DFT results

When GaAlAs2 (P-4m2) with C on 3.12% of the As sites (6.8×10²⁰ cm⁻³) (ordered alloy, periodic array of neutral dopants, at the undoped r2SCAN lattice, no spin-orbit coupling) is calculated with LAK on r2SCAN geometries (remark: not checked against measurements), the energy of the conduction valley at Γ relative to the band edge (undoped host) is 0.143 eV, the change on doping in the energy of the conduction valley at Γ relative to the band edge is -0.059 eV, the energy of the conduction valley at 0.94 of the way from Γ to M relative to the band edge (undoped host) is 0.248 eV and the change on doping in the energy of the conduction valley at 0.94 of the way from Γ to M relative to the band edge is 0.036 eV.